{"compound": "BaPdGe", "space_group": "P2_13", "method": "r2SCAN", "formation energy [eV/atom]": -0.83}